Computed values

At the r²SCAN level, a (0001)-oriented surface of Mn3Sn [P6_3/mmc] (8.5 Å film) (remark: doubtful) shows a work function of 4.3 eV.
At the PBEsol level, a (001)-oriented surface of rock salt VC [Fm-3m] (16.6 Å film) shows a work function of 4.4 eV. Experimentally, VC (Fm-3m) has a work function of 3.85 eV (298 K).
At the PBE level, a (100)-oriented surface of NiCu6 [C2/m] (8.4 Å film) shows a work function of 4.6 eV.
According to LDA, a (111)-oriented surface of fluorite-type Al2Cu [Fm-3m] (6.6 Å film) has a work function of 4.5 eV.
According to LDA, a (100)-oriented surface of CaMn2Ge2 [I4/mmm] (7.9 Å film) has a work function of 3.9 eV.
At the PBEsol level, a (001)-oriented surface of TiGeSi [C2/c] (10.9 Å film) shows a work function of 4.0 eV.
At the LDA level, the (100) surface of PtNiGe2 [Pmn21] (3.6 Å film) shows a work function of 5.1 eV.
At the optB88-vdW level, the (100) surface of α-ZrSi [Pnma] (3.5 Å film) shows a work function of 3.4 eV.